{"formula": "Ga6PAs5", "sg": "C222", "xc": "r2SCAN meta-GGA", "density [g/cc]": 5.112, "average nearest-neighbor distance [Å]": 2.420, "lattice parameter a [Å]": 5.630, "b-axis lattice constant [Å]": 16.89, "lattice constant c [Å]": 5.630, "⟨d⟩ from the Ga site to its 4 NNs [Å]": 2.438}
{"formula": "Ba₂SrMn₂O₈", "sg": "R3̄m, #166", "case": "-1.5% biaxial strain in the (0001) plane", "xc": "HSE12", "net magnetization [Bohr magnetons per atom]": 0.31}
{"formula": "NaAuF₄", "sg": "I4/mcm, #140", "xc": "HSE06 hybrid DFT", "theoretical band gap Eg [eV]": 4.19}
{"formula": "KYIn2I6", "sg": "R3", "xc": "HSE06 hybrid DFT", "theoretical band gap Eg [eV]": 3.35}